DFT results

Formula & Symmetry & Theory & Result \\
\hline
C$_{12}$H$_{14}$O$_5$S & P$\bar{1}$ & r²SCAN+rVV10 & mean Bader charge (C) 0.17 e; mean Bader charge (H) 0.08 e; mean Bader charge (O) -1.28 e; mean Bader charge (S) 3.25 e \\
AgRh$_2$B & R3m & r²SCAN & mean Bader charge (Rh) -0.15 e; mean Bader charge (Ag) 0.04 e; mean Bader charge (B) 0.26 e \\